Calculated properties

Within DFT-PBEsol, Ti-site Hf (12-fold site) in MnTi6P2 (space group P31m) (1 in every 18 substituted) is found to have an electronic DOS in a window of about ±0.4 eV centered on the Fermi energy of 0.938 states/eV per atom.
A neutral Sb antisite on the Ga site (next to 4 Sb) in Ga2In2AsSb3 (space group Pm) (32 atoms per supercell, pure elements as reference) was studied in DFT (r2SCAN), where its defect formation enthalpy ΔH_f equals 1.94 eV.
Within DFT-PBEsol, the wolframite-type MoMgO4(001) surface (7.3 Å thin film) is found to have a VBM depth below vacuum of 7.06 eV.
Within DFT (r2SCAN), the Heusler SnPd2Sc(110) surface (11.5 Å thin film) is found to have a work function Φ of 3.99 eV.
A neutral vacancy on the Ta sublattice in TaZr5C2N4 (space group P-6m2) (48-atom supercell) was studied in r²SCAN+D3(BJ), where its electronic DOS in a window of about ±0.4 eV centered on the Fermi energy equals 0.246 states/eV per atom.
Within DFT (r2SCAN), the Ni2PdPt2Fe2(100) surface (space group C2/m) (8.1 Å thin film) is found to have a work function Φ of 4.53 eV.
the AlCo2Fe2(10-11) surface (space group R-3m) (9.9 Å thin film) was studied in DFT-PBEsol, where its electronic DOS in a window of about ±0.2 eV centered on the Fermi energy equals 0.739 states/eV per atom, its degree of spin polarisation around E_F equals -38.55 % and its largest atomic spin magnetic moment equals 2.646 Bohr magnetons.
A (10-10) slab of CoScGe (thickness ≈ 11 Å, indices referred to the ordered cell, Y substituted for the outermost Sc) was studied in DFT (LDA), where its work function Φ equals 3.00 eV.
Co-site Ir (next to 9 Co and 3 Ni) in NiPd2Co4 (space group R3m) (Ir doping level: 25%) was studied in DFT-PBEsol, where its electronic DOS in a window of about ±0.4 eV centered on the Fermi energy equals 1.253 states/eV per atom, its degree of spin polarisation around E_F equals -42.47 %, its net spin magnetic moment per cell equals 6.781 Bohr magnetons and its largest atomic spin magnetic moment equals 1.904 Bohr magnetons.
Within DFT-PBEsol, Bi3Pd4 (space group I4/mmm) is found to have an electronic DOS in a window of about ±0.2 eV centered on the Fermi energy of 0.326 states/eV per atom, a Hill-averaged shear modulus G_H of 26.52 GPa, a polycrystalline Young's modulus (Hill) of 74.05 GPa, an elastic stiffness constant C11 of 142.4 GPa, an elastic stiffness constant C12 of 112.6 GPa and an elastic stiffness constant C13 of 99.53 GPa.
Within DFT (r2SCAN), the Pd5Se(010) surface (space group C2/m) (10.8 Å thin film) is found to have a work function Φ of 5.01 eV.
Se-site Sb (site 7 of 7) in ZrHf3SSe7 (space group P3m1) (1 in every 21 substituted) was studied in r²SCAN+rVV10+SOC (remark: doubtful: it includes the strain energy of another functional's geometry), where its substitutional energy equals 2.87 eV.
Within hybrid DFT (HSE06), the (110) surface of La2IrPd (space group P4/mmm) (10.1 Å film) is found to have a work function Φ of 2.67 eV.
the Nb3TiCN3(11-20) surface (space group R3m) (6.2 Å thin film) was studied in DFT-PBEsol, where its surface energy γ equals 2.78 J/m^2.
Se-site Cl (site 6 of 6) in AlGa3Se3S (space group P3m1) (1 in every 18 substituted) was studied in r²SCAN+D3(BJ), where its unit-cell parameter a equals 3.705 Å, its lattice constant c equals 32.00 Å, its ⟨d⟩ from the doped site to its 3 NNs equals 2.545 Å and its lattice volume change on a per-atom basis equals -0.226 %.
Sb-site Lu (site 1 of 3) in hexagonal Sb2Te (space group P-3m1) (1 in every 24 substituted) was studied in optB88-vdW (remark: doubtful: it includes the strain energy of another functional's geometry), where its substitutional energy equals -1.09 eV.
Within hybrid DFT (HSE06), the Pb2MgS3(10-10) surface (space group P-3m1) (13.8 Å thin film) is found to have a theoretical min. direct gap of 1.746 eV.
the TiHfSi(100) surface (space group P4/nmm) (11.2 Å thin film) was studied in r²SCAN+SOC, where its electronic DOS in a window of about ±0.2 eV centered on the Fermi energy equals 1.010 states/eV per atom.
Within HSE06+D3(BJ), a nanosheet of TaSe2 (space group R-3m) (2 monolayers) is found to have a theoretical electronic band gap of 0.00 eV. In experiments on bulk TaSe2 (phase not stated), the band gap is 0 eV (a metal, no gap).
A (100) slab of W8Nb (film thickness ~10 Å) was studied in DFT-PBEsol, where its unit-cell parameter a equals 3.166 Å, its b-axis length equals 9.496 Å, its mean distance to the closest neighbouring atom equals 2.642 Å and its thickness between the outermost atoms equals 7.802 Å.
TiHf5Si6 (space group C2) was studied in DFT-PBEsol, where its polycrystalline longitudinal sound velocity equals 5.575 km/s, its aggregate shear-wave velocity V_S equals 3.256 km/s and its θ_D from the mean sound velocity equals 423.9 K.
the BiCuCa(110) surface (space group F-43m) (7.0 Å thin film) was studied in SOGGA, where its VBM depth below vacuum equals 3.84 eV.
A neutral vacancy on the Au sublattice (site 2 of 2) in Au2Ti3Zr3 (space group Pmm2) (32 atoms per supercell, pure elements as reference) was studied in hybrid DFT (HSE06) (remark: doubtful: it includes the strain energy of another functional's geometry), where its defect formation enthalpy ΔH_f equals 4.34 eV.
Within r²SCAN+rVV10, SrKBr3 (space group Cmcm) is found to have a m_h* (harmonic average over directions) of 1.374 m_0.
Within hybrid DFT (HSE06), InGaAl8N10 (space group P4/m) is found to have a ΔH_f of -1.01 eV/atom.
BiSc3SeS5 (space group P21/m) was studied in DFT-PBEsol, where its cell volume per atom equals 20.8 A^3/atom.
A sheet of PtNb2Se6 (space group C2/m) (1 layer) was studied in r²SCAN+rVV10+SOC, where its electronic DOS in a window of about ±0.2 eV centered on the Fermi energy equals 0.190 states/eV per atom.
Within WC, Au10MoRe (space group Imm2) is found to have an electronic DOS in a window of about ±0.4 eV centered on the Fermi energy of 0.689 states/eV per atom, a degree of spin polarisation around E_F of 7.84 % and a largest atomic spin magnetic moment of 1.108 Bohr magnetons.
Within PBEsol+U, Rb2AgCoCl6 (space group P-3m1) is found to have a theoretical electronic band gap of 1.22 eV.
PdSe6I2 (space group P-1) was studied in r²SCAN+D3(BJ), where its electron effective mass m* equals 0.60 m_0.
Within vdW-DF2, Ni-site Cu (site 2 of 7) in Ni7PtGe5Si3 (space group Pm) (1 in every 14 substituted) (remark: doubtful: it includes the strain energy of another functional's geometry) is found to have a substitutional energy of 0.87 eV.
Within DFT-PBEsol, a neutral vacancy on the Sc sublattice in Ni3Sc2Si (space group P63/mmc) (36 atoms per supercell, pure elements as reference) is found to have a defect formation enthalpy ΔH_f of 2.23 eV.